Calculated properties

r2SCAN+rVV10 run on Zr3Sc2Te6 in #162 finished: theoretical density = 6.39 g cm⁻³, energy above the convex hull of competing phases = 79 meV per atom, cohesive energy per atom = 4.93 eV atom⁻¹, electronic density of states at the Fermi level N(E_F) = 0.59 per eV per atom
r²SCAN run on Pb5TeS4 in #87 finished: theoretical density = 7.56 g cm⁻³, energy above the convex hull of competing phases = 36 meV per atom, cohesive energy per atom = 3.41 eV atom⁻¹
r²SCAN run on Zr4B2BiS in #187 finished: theoretical density = 7.16 g cm⁻³, energy above the convex hull of competing phases = 30 meV per atom, cohesive energy per atom = 6.06 eV atom⁻¹, electronic density of states at the Fermi level N(E_F) = 0.38 per eV per atom
r²SCAN run on TaLiO2 in #194 finished: theoretical density = 9.63 g cm⁻³, energy above the convex hull of competing phases = -28 meV per atom, cohesive energy per atom = 6.39 eV atom⁻¹
r²SCAN run on K6Ca4Mn10Sn3Sb7 in P4mm finished: theoretical density = 4.31 g cm⁻³, energy above the convex hull of competing phases = 28 meV per atom, cohesive energy per atom = 3.00 eV atom⁻¹, electronic density of states at the Fermi level N(E_F) = 0.23 per eV per atom
GGA-PBEsol run on Sc4HfN5 in I4/m finished: theoretical density = 6.38 g cm⁻³, energy above the convex hull of competing phases = -1 meV per atom, electronic density of states at the Fermi level N(E_F) = 0.14 per eV per atom
optB86b-vdW run on Re2BeO8 in #164 finished: theoretical density = 5.50 g cm⁻³, energy above the convex hull of competing phases = 34 meV per atom
r²SCAN run on Nb5S4 in #87 finished: theoretical density = 6.33 g cm⁻³, energy above the convex hull of competing phases = 12 meV per atom, cohesive energy per atom = 5.91 eV atom⁻¹, electronic density of states at the Fermi level N(E_F) = 0.53 per eV per atom